Simulation summary

Fe2Co3Sb4 [Cm]
functional: SOGGA
remark: doubtful: it includes the strain energy of another functional's geometry
energy of mixing from Fe5Sb4 and Co5Sb4 in the I4/m structure: -35.44 meV/atom